Simulation summary

We ran DFT (r2SCAN) on AlNbO3 [P-6m2] and found that its theoretical direct band gap is 2.00 eV.
When Bi2 O3 [Cmc21] is calculated with DFT (r2SCAN), the theoretical direct band gap is 3.06 eV. When Bi2 O3 (β, tetragonal, P-421c) is measured, the band gap is 2.58 eV.
We ran hybrid DFT (HSE06) on Br1 Gd1 I1 [P63mc] and found that its theoretical direct band gap is 1.47 eV.
We ran DFT (r2SCAN) on Os1 Ru3 Sb2 Ti3 [R3m] and found that its theoretical direct band gap is 0.92 eV.